According to PBE, MnNiSi [Pnma] has an atomic volume of 11.9 Å3/atom.

According to r2SCAN, Ca1 In2 [Fd-3m] has a density of states within about 0.2 eV of the Fermi energy of 0.473 states/eV per atom.

According to r2SCAN, alpha-calcium fluoride (ε_biax = +1% in the (111) plane, all other strains zero) has a CBM effective mass of 0.56 m₀.

At the r2SCAN level, O6 Si2 Sn1 [C2] (at 6 gigapascals) shows a length of lattice vector a of 8.652 angstrom, a cell length b of 4.609 angstrom, a c lattice constant of 5.522 angstrom, a D_calc of 4.086 g/cm^3, an average nearest-neighbor distance of 1.646 angstrom and a d_min(Si–first shell) of 1.602 angstrom.

At the SevenNet-l3i5 (machine-learned potential) level, TiCu [P63/mmc] shows a lowest zone-center optical phonon frequency (negative if imaginary) of 69.29 cm^-1.

At the PET-OMAD-S (machine-learned potential) level, Hf6CN5 [C2/m] (remark: without LO-TO splitting) shows a maximum zone-center phonon frequency (no LO-TO splitting) of 645 cm^-1.

At the PET-MAD-S 1.6 (machine-learned potential) level, As4 Mo2 Ta1 W1 [Pmm2] shows an atomic volume of 16.5 Å3/atom.

At the SevenNet-l3i5 (machine-learned potential) level, ordered PbS0.5Se0.5 [P-3m1] shows a lowest zone-center optical phonon frequency (negative if imaginary) of 27.51 cm^-1.

At the PBE level, ordered ScIn0.5Ga0.5O3 [R3] (R3 ordering, 12% unlike pairs) shows an E − E(R3 order, 100% unlike pairs) of -8.419 meV per atom.

At the LDA level, dinickel silicide (Ni2Si) [Fm-3m] shows a formation energy from the elements of -0.45 eV atom⁻¹. Experiment gives Ni2Si (Pnma) a formation enthalpy of -33.6 kcal/mol (298 K).

According to PBE, O6 Sn1 Sr2 Zr1 [P4/mbm] has an atomic volume of 14.0 Å3/atom.

According to r2SCAN, Pt7 Si4 [Imm2] (at 8 gigapascals) has a density of states within about 0.4 eV of the Fermi energy of 0.283 states/eV per atom.